First-principles data

CsEuO8Te3 (P-1) by r²SCAN → spontaneous magnetization 0.30 T
C12H10CrO6 (P2_1) by r²SCAN+rVV10 → H–C nearest-neighbor distance 1.08 Å, C–O nearest-neighbor distance 1.16 Å, first-neighbor distance r(C–C) 1.40 Å, Cr–C nearest-neighbor distance 1.82 Å
Mn2NiTe2 (Ibam) by r²SCAN+rVV10 → energy above the hull (EAH) 94 meV atom⁻¹, cohesive energy per atom 3.73 eV atom⁻¹, mass per unit volume 7.04 g/cm³, formation energy with SOC -0.355 eV atom⁻¹
At2Cl2Cs2Pb (I4/mmm) by HSE → calculated Eg 3.0 eV
LaAg2In (P63/mmc) by r²SCAN → plasma frequency ωp 4.07 eV, rms band velocity at the Fermi level 4.52 ×10⁵ m/s, ρ·λ 15.1 ×10⁻¹⁶ Ω m², lowest Drude plasma frequency 3.44 eV, ωp,max 4.35 eV, resistivity × MFP along the best axis 13.9 ×10⁻¹⁶ Ω m²
Cl6MnPdRb (Cm) by r²SCAN+U+rVV10 → enthalpy of formation -1.3 eV atom⁻¹
Gd2O12W3 (Pba2) by r²SCAN → enthalpy of formation -2.8 eV atom⁻¹; vs lab value: Gd2O12W3 (C2/c): formation enthalpy -4607 kJ/mol (298 K)
F6LiPbRb (P-31c) by r²SCAN → EFG Vzz (Rb) -3.95 ×10²¹ V/m², EFG asymmetry parameter η at the Rb site 0.00, size of the Rb NMR quadrupolar coupling CQ 12.8 MHz, max. NQR freq. (Rb) 6.38 MHz, EFG Vzz (Li) -0.048 ×10²¹ V/m², EFG asymmetry parameter η at the Li site 0.00
Ba4NZn4 (I4/mmm) by r²SCAN (remark: metallic, and in good metals electrons carry most of the heat) → B/G ratio 1.84, longitudinal sound velocity vL 2.97 km/s, transverse elastic wave velocity vt 1.67 km/s, Debye-averaged speed of sound 1.86 km/s, Debye temp. 177 K, lower limit of lattice thermal conductivity 0.36 W m-1 K-1
Cs4I8Rb3Tl (R-3m) by r²SCAN+rVV10 → mean net atomic charge of Cs from Bader analysis 0.81 e, mean net atomic charge of Rb from Bader analysis 0.82 e, mean net atomic charge of Tl from Bader analysis 0.62 e, mean net atomic charge of I from Bader analysis -0.79 e
F2Li2MnO8P2V (P-1) by HSE → calculated lowest direct bandgap 2.55 eV
Ca2Mg17 (R-3m) by r²SCAN → Ca 3d contribution to N(EF) in states per eV per Ca atom 0.85